{"compound": "alpha-strontium cyanamide", "system": "Ba at the Sr position, at the defect's most favorable μ limit", "method": "r2SCAN with HSE06 band edges", "formation energy with Fermi level in mid gap [eV]": 0.24}
{"compound": "CaBi2O4", "space_group": "C2/c", "system": "F at the O position, 8f position, fractional coordinates 0.1, 0.06, 0.28, synthesis conditions most favouring the defect", "method": "r2SCAN with HSE06 band edges", "formation energy with Fermi level in mid gap [eV]": -0.07}
{"compound": "(001)-oriented Ag2CuAsSe4 surface", "space_group": "I-4", "system": "terminated by half a layer of Se, with AgCu beneath and, on the other side, terminated by half a layer of Se, with AgAs beneath", "method": "r2SCAN+rVV10", "mean surface energy [J/m²]": 0.57, "mean tensile surface stress averaged over directions [N/m]": 0.5}
{"compound": "BaAu2O4", "space_group": "I41/a", "system": "Au on Ba's site, in equilibrium with the phases into which the crystal would decompose", "method": "r2SCAN with HSE06 band edges", "remark": "further charges may be stable", "formation energy with Fermi level at valence band top (charge 0) [eV]": 3.81, "formation energy with Fermi level at valence band top (charge -1) [eV]": 5.38}
{"compound": "Ga2TeS4", "space_group": "I4/m", "system": "missing Te atom, at the defect's most favorable μ limit", "method": "r2SCAN+rVV10 with HSE06 band edges", "remark": "further charges may be stable", "formation energy with Fermi level at valence band top (charge +2) [eV]": 2.90, "formation energy with Fermi level at valence band top (charge 0) [eV]": 2.25, "formation energy with Fermi level at valence band top (charge -2) [eV]": 3.03}
{"compound": "(01-11)-oriented Ag2InGaO4 surface", "space_group": "P-3m1", "system": "terminated by half a layer of Ga, with O beneath", "method": "r2SCAN", "calculated gap at face [eV]": 0.85}
{"compound": "brannerite-type MgV2O6", "space_group": "C2/m", "system": "interstitial O", "method": "r2SCAN with HSE06 band edges", "emission width at 300 K (hole capture at charge -2) [eV]": 0.61}
{"compound": "sodium triselenide", "space_group": "Pnma", "system": "P at the Se position, 4c position, (x, y, z) = (0.38, 0.25, 0.2), growth chemical potentials minimizing the defect's E_form", "method": "r2SCAN with HSE06 band edges", "formation energy with Fermi level at valence band top (charge +1) [eV]": 1.32, "formation energy with Fermi level at valence band top (charge 0) [eV]": 1.57, "formation energy with Fermi level at valence band top (charge -1) [eV]": 2.82}
{"compound": "Cu2HgSnTe4", "space_group": "I-42m", "system": "N on Te's site", "method": "r2SCAN+rVV10 with HSE06 band edges", "transition level above valence band (0/-1) [eV]": 0.02, "transition level below conduction band (0/-1) [eV]": 0.36}
{"compound": "AgBi4F13", "space_group": "I-4", "system": "Sr at the Ag position", "method": "r2SCAN with HSE06 band edges", "remark": "further charges may be stable", "zero phonon line (hole capture at charge 0) [eV]": 4.25, "relaxation energy (hole capture at charge 0) [eV]": 1.94, "mean phonon energy (hole capture at charge 0) [meV]": 30, "lower bound on the Huang Rhys factor (hole capture at charge 0)": 64.9, "classical barrier to nonradiative capture (hole capture at charge 0) [eV]": 0.69, "emission peak if radiative (hole capture at charge 0) [eV]": 2.31}
{"compound": "majindeite (Mg2Mo3O8)", "system": "interstitial Mg, at the defect's most favorable μ limit", "method": "r2SCAN with HSE06 band edges", "remark": "further charges may be stable", "formation energy with Fermi level in mid gap [eV]": 0.78}
{"compound": "(100)-oriented Ag3SbS4 surface", "space_group": "Pmn21", "system": "AgS-terminated, with AgSbS2 beneath, from the bulk band edges", "method": "HSE06", "electron affinity [eV]": 5.0}
{"compound": "Mg3Nb6O11", "space_group": "P-3m1", "system": "C at the O position, crystallographic site 3f, (x, y, z) = (0.5, 0, 0.5)", "method": "r2SCAN with HSE06 band edges", "remark": "further charges may be stable", "emission width at 300 K (hole capture at charge -1) [eV]": 0.34}
{"compound": "Zr6FeTe2", "space_group": "P-62m", "method": "r2SCAN", "states at Fermi level with spin-orbit coupling [per eV per atom]": 0.59}
{"compound": "α-platinum dioxide", "space_group": "P63mc", "system": "H interstitial", "method": "r2SCAN+rVV10 with HSE06 band edges", "transition level above valence band (+1/0) [eV]": 2.09, "transition level below conduction band (+1/0) [eV]": 0.96}
{"compound": "(100)-oriented zircon-type yttrium arsenate surface", "space_group": "I41/amd", "system": "O-terminated, with YAsO2 beneath, from the bulk band edges", "method": "r2SCAN", "electron affinity [eV]": 3.3}